Calculated properties

Q: What does r2SCAN give for one boron atom introduced into the amorphous Ti35Si22N43 structure (in one cell, at the highest saddle of the easiest endless path, with nearby atoms N 1.90, Si 1.96, Ti 2.03, Si 2.09, Ti 2.16, Ti 2.24 Å away) (remark: a learned potential made the glass)?
A: The partial charge on boron from Bader analysis is -1.23 e, the approximate partial volume of B is 7.9 Å³, the Δμ_cell from adding B is -0.46 μ_B and the maximum atomic displacement in the host (occurring for Ti) is 0.56 Å.